DFT results

With DFT-r2SCAN, we obtain for KMn4AsSe3 in Cmcm a ρ_calc of 3.84 g/cm³ and a cohesive energy of 3.59 eV atom⁻¹. Calculations on hexagonal Y2O2S in P-3m1 with DFT-r2SCAN yield a ρ_calc of 4.89 g/cm³, an energy relative to the most stable decomposition products of -105 meV atom⁻¹ and a cohesive energy of 6.89 eV atom⁻¹. In experiments on Y2O2S (P-3m1), the density is 4.89 g/cm³ (hexagonal). With r2SCAN+rVV10, we obtain for FeOF in Pca21 a ρ_calc of 4.72 g/cm³, an energy relative to the most stable decomposition products of -8 meV atom⁻¹ and a cohesive energy of 5.03 eV atom⁻¹. As measured, FeOF (rutile, P42/mnm) has a density of 4.56 g/cm³ (X-ray density, X-ray cell). Calculations on CsClO4 in P4/nbm with DFT-r2SCAN yield a ρ_calc of 3.29 g/cm³, an energy relative to the most stable decomposition products of 48 meV atom⁻¹ and a cohesive energy of 2.94 eV atom⁻¹. Experimentally, CsClO4 (Pnma) has a density of 3.327 g/cm³ (298 K). With r2SCAN+rVV10, we obtain for Li2Sr3CuP3 in P-62m a ρ_calc of 3.69 g/cm³, an energy relative to the most stable decomposition products of 79 meV atom⁻¹ and a cohesive energy of 3.67 eV atom⁻¹. Calculations on P in Pm-3m with r2SCAN+rVV10 yield a ρ_calc of 3.58 g/cm³, an energy relative to the most stable decomposition products of 108 meV atom⁻¹, a cohesive energy of 3.44 eV atom⁻¹ and a DOS at EF of 0.29 per eV per atom. In experiments on P (P4 molecular solid), the density is 1.82 g/cm³ (298 K). In experiments on P (phase not stated), the cohesive energy is 75.2 kcal/mol, or 3.26 eV per atom (298 K). Calculations on intermetallic MgAuGa in Pnma with DFT-r2SCAN yield a ρ_calc of 8.94 g/cm³, an energy relative to the most stable decomposition products of -36 meV atom⁻¹, a cohesive energy of 3.10 eV atom⁻¹ and a DOS at EF of 0.30 per eV per atom. Calculations on HfCrGe in Pnma with DFT-PBE yield a ρ_calc of 10.31 g/cm³, an energy relative to the most stable decomposition products of 15 meV atom⁻¹, a cohesive energy of 5.19 eV atom⁻¹ and a DOS at EF of 0.65 per eV per atom. With DFT-PBE, we obtain for the thorium telluride ThTe in P-6m2 a ρ_calc of 9.45 g/cm³, an energy relative to the most stable decomposition products of 43 meV atom⁻¹, a cohesive energy of 5.40 eV atom⁻¹ and a DOS at EF of 0.57 per eV per atom. As measured, ThTe (CsCl type, Pm-3m) has a density of 10.65 g/cm³ (X-ray density). Calculations on the cesium gold indium chloride Cs2AuInCl6 in I4/mmm with r2SCAN+rVV10 yield a ρ_calc of 4.41 g/cm³, an energy relative to the most stable decomposition products of 79 meV atom⁻¹ and a cohesive energy of 3.20 eV atom⁻¹. Calculations on BiHgSe2Br in C2/m with r2SCAN+rVV10 yield a ρ_calc of 7.83 g/cm³, an energy relative to the most stable decomposition products of 37 meV atom⁻¹ and a cohesive energy of 2.48 eV atom⁻¹. With DFT-r2SCAN, we obtain for Na2MnSiO4 in Pc a ρ_calc of 3.08 g/cm³, an energy relative to the most stable decomposition products of -6 meV atom⁻¹ and a cohesive energy of 5.07 eV atom⁻¹.